Within DFT (PBEsol), Sb$_\text{Te}$ in HfSnS$_2$Te$_2$ in Imma (on 1 of 8 sublattice sites) is found to have a cell parameter a of 7.645 angstrom, a lattice parameter b of 7.727 angstrom, a cell length c of 10.72 angstrom, a ⟨d⟩ from the doped site to its 3 NNs of 2.959 angstrom and a ΔV/V (per-atom volumes) of -1.052 %.
Within HSE12s, Pb substituting for Sn in VSnPt2Se8 in P2/m (1 in 4) (remark: doubtful: the cells may differ in a second way, such as a distortion that only some of them made, so their differences needn't come from the stated change) is found to have a net spin magnetic moment per cell of 6.359 μB and a highest spin magnetic moment among all atomic sites of 1.839 μB.